Computed values

Q: What does BEEF-vdW give for a molybdenum-for-tantalum substitution (site 1 of 2) in 6R-TaS2 (R3m, #160) (1 of 8 replaced) (remark: doubtful: it includes the strain energy of another functional's geometry)?
A: The substitutional energy is 1.4 eV.

Task: estimate the DFT (r2SCAN) result for Pd substituting for Ni in Rb2Co2NiS4 (Fmmm) (1 in 4).
Answer: substitutional energy 0.1 eV

Q: What does rev-vdW-DF2 give for an aluminum-for-germanium substitution in Hf2Ti2GeSi7 (C2, #5) (1 of 4 replaced) (remark: doubtful: it includes the strain energy of another functional's geometry)?
A: The substitutional energy is 0.1 eV.

Task: estimate the hybrid DFT (HSE06) result for a tin-for-indium substitution (4-fold site) in Sr2Pd2In3 (C2/m, #12) (1 of 12 replaced).
Answer: substitutional energy -0.3 eV

Q: What does MACE-MPA-0 (machine-learned potential) give for a silicon-for-gallium substitution in Nb2GaC MAX phase (1 of 8 replaced)?
A: The substitutional energy is 0.1 eV.

Task: estimate the DFT (PBEsol) result for a sulfur-for-chlorine substitution in AgBi2Se3Cl (P21/m, #11) (1 of 4 replaced).
Answer: substitutional energy 1.6 eV

Task: estimate the DFT (r2SCAN) result for a gold-for-silver substitution (next to 6 Ag and 6 Co) in Co5Ag3 (P1, #1) (1 of 12 replaced) (remark: doubtful: it includes the strain energy of another functional's geometry).
Answer: substitutional energy -0.3 eV

Task: estimate the BEEF-vdW result for an iron-for-manganese substitution in La2MnPt4Si3 (P-4m2, #115) (1 of 4 replaced) (remark: not the ground state; doubtful: it includes the strain energy of another functional's geometry).
Answer: substitutional energy 0.2 eV

Task: estimate the SevenNet-l3i5 (machine-learned potential) result for Ca substituting for In (site 1 of 2) in bixbyite In2O3 (Ia-3) (1 in 16).
Answer: substitutional energy -2.1 eV

Q: What does rVV10 give for a fluorine-for-sulfur substitution (site 7 of 7) in W3ReS7Se (P3m1, #156) (1 of 21 replaced)?
A: The substitutional energy is -0.2 eV.

Task: estimate the hybrid DFT (HSE06) result for Te substituting for Se in Bi4SeS (P-3m1) (1 in 6) (remark: doubtful: it includes the strain energy of another functional's geometry).
Answer: substitutional energy 0.2 eV

Q: What does DFT (r2SCAN) give for an aluminum-for-silicon substitution (4-fold site) in La2Cu4ZnSi3 (C222, #21) (1 of 9 replaced)?
A: The substitutional energy is 0.2 eV.

Q: What does PET-OMat-S (machine-learned potential) give for Ni substituting for Pd (next to 6 Sn and 3 Y) in YPdSn (P31m) (1 in 9)?
A: The substitutional energy is 0.6 eV.

Q: What does PET-OMat-S (machine-learned potential) give for Ga substituting for Sn in Pb8Sn2S5Se5 (P-1) (1 in 4)?
A: The substitutional energy is 0.4 eV.

Q: What does DFT (r2SCAN) give for a cesium-for-rubidium substitution (site 1 of 2) in RbSe (P31m, #157) (1 of 18 replaced)?
A: The substitutional energy is 0.0 eV.

Q: What does DFT (r2SCAN) give for a sulfur-for-oxygen substitution (next to 1 Ti and 3 Zn) in ordered inverse spinel Zn2TiO4 (1 of 16 replaced)?
A: The substitutional energy is 2.9 eV.

Task: estimate the MS0 result for a platinum-for-iridium substitution in CaIrO3 (P6322, #182) (1 of 6 replaced) (remark: doubtful: it includes the strain energy of another functional's geometry).
Answer: substitutional energy 0.1 eV

Task: estimate the r2SCAN+D3(BJ) result for a scandium-for-tin substitution in Ca2SnO4 (Pbam, #55) (1 of 4 replaced).
Answer: substitutional energy -2.4 eV

Q: What does r2SCAN-L give for a vanadium-for-niobium substitution in NbReS4 (P-1, #2) (1 of 6 replaced) (remark: doubtful: it includes the strain energy of another functional's geometry)?
A: The substitutional energy is 0.4 eV.

Q: What does hybrid DFT (HSE06) give for a hafnium-for-bismuth substitution in Ba2BiSbO6 (C2/m, #12) (1 of 4 replaced) (remark: doubtful: it includes the strain energy of another functional's geometry)?
A: The substitutional energy is -5.7 eV.

Task: estimate the mBEEF result for a tin-for-niobium substitution (site 2 of 2) in NbVN2 (P-6m2, #187) (1 of 12 replaced) (remark: doubtful: it includes the strain energy of another functional's geometry).
Answer: substitutional energy 5.7 eV

Task: estimate the PET-OMat-S (machine-learned potential) result for a nickel-for-platinum substitution (next to 8 Al and 4 Pt) in MnPt3Al2 (P4/mmm, #123) (1 of 12 replaced).
Answer: substitutional energy 0.6 eV

Q: What does DFT (r2SCAN) give for a manganese-for-boron substitution in Mg3BN3 (P4/mmm, #123) (1 of 8 replaced)?
A: The substitutional energy is 3.4 eV.

Q: What does DFT (PBEsol) give for a sulfur-for-arsenic substitution (site 2 of 2) in Ga7PAs2Sb4 (Cm, #8) (1 of 6 replaced) (remark: doubtful)?
A: The substitutional energy is 0.0 eV.